Simulation summary

Crystal  System  Functional  Remark  Hf 4f7/2 BE shift from the substrate signal [eV]
amorphous HfO2 surface with OH at an areal density of 6.7 nm⁻²  Hf atom (bonded to 4 N, and to O of the surface) of intact adsorbed Hf(NMe2)4, at a coverage of 0.84/nm²  PBEsol ΔSCF on r2SCAN+rVV10 geometries  its lab check passed, but had no case like this; one small patch, and a learned potential made the glass; at best metastable, as a reacted form is lower; a bond of the surface opens; less sure for a transition metal in a compound  -0.44